When KSnBr3 (space group P2_1/m) is calculated with r²SCAN+rVV10, the mass density is 3.97 g/cm^3, the energy above the lowest-energy combination of other phases is 16 meV atom⁻¹ and the cohesion energy is 3.06 eV/atom. When LiAlS2 (space group R-3m) is calculated with r2SCAN, the mass density is 2.56 g/cm^3, the energy above the lowest-energy combination of other phases is 71 meV atom⁻¹ and the cohesion energy is 4.17 eV/atom. We ran r2SCAN on TiPtZn2 (space group F-43m) and found that its mass density is 10.67 g/cm^3, its energy above the lowest-energy combination of other phases is 10 meV atom⁻¹, its cohesion energy is 3.93 eV/atom and its DOS(E_F) is 0.38 per eV per atom. When Ti2B2N (space group P63/mmc) is calculated with r2SCAN, the mass density is 4.88 g/cm^3, the energy above the lowest-energy combination of other phases is 82 meV atom⁻¹, the cohesion energy is 6.67 eV/atom and the DOS(E_F) is 0.60 per eV per atom. When Rb4Zr3Se14 (space group C2/c) is calculated with r²SCAN+rVV10, the mass density is 4.39 g/cm^3, the energy above the lowest-energy combination of other phases is 17 meV atom⁻¹ and the cohesion energy is 4.00 eV/atom. When IrGaGe (space group F-43m) is calculated with PBEsol, the mass density is 10.89 g/cm^3 and the DOS(E_F) is 0.55 per eV per atom. When NbS2Br2 (space group C2/m) is calculated with optB86b-vdW, the mass density is 4.35 g/cm^3 and the energy above the lowest-energy combination of other phases is -39 meV atom⁻¹. When NaLiSi2C4 (space group P3m1) is calculated with r2SCAN, the mass density is 1.68 g/cm^3, the energy above the lowest-energy combination of other phases is 478 meV atom⁻¹ and the cohesion energy is 5.00 eV/atom. We ran r2SCAN on LuYBi2 (space group R-3m) and found that its mass density is 9.22 g/cm^3, its cohesion energy is 4.27 eV/atom and its DOS(E_F) is 0.114 per eV per atom. When Ti4C3N (space group Pm-3m) is calculated with r2SCAN, the mass density is 5.04 g/cm^3, the energy above the lowest-energy combination of other phases is -2 meV atom⁻¹, the cohesion energy is 7.05 eV/atom and the DOS(E_F) is 0.21 per eV per atom. When delta-Pd2Al3 is calculated with r²SCAN+rVV10, the mass density is 6.18 g/cm^3, the cohesion energy is 4.81 eV/atom and the DOS(E_F) is 0.216 per eV per atom. In experiments on it, the density is 6.132 g/cm³ (X-ray). We ran r2SCAN on Sc2In6SnC (space group R-3m) and found that its mass density is 6.55 g/cm^3, its energy above the lowest-energy combination of other phases is 87 meV atom⁻¹, its cohesion energy is 3.57 eV/atom and its DOS(E_F) is 0.51 per eV per atom. We ran r²SCAN+rVV10 on K2TiS3 (space group Cmcm) and found that its mass density is 2.37 g/cm^3, its energy above the lowest-energy combination of other phases is -36 meV atom⁻¹ and its cohesion energy is 4.27 eV/atom. We ran r2SCAN on Sr2Hg2U3O12 (space group C2/m) and found that its mass density is 9.00 g/cm^3 and its cohesion energy is 5.80 eV/atom. When CaCd2Sb2 (space group P-3m1) is calculated with r²SCAN+rVV10, the mass density is 5.94 g/cm^3, the energy above the lowest-energy combination of other phases is -56 meV atom⁻¹ and the cohesion energy is 2.67 eV/atom. When CaIn2Te4 (space group Cccm) is calculated with r²SCAN+rVV10, the mass density is 5.46 g/cm^3 and the cohesion energy is 3.32 eV/atom.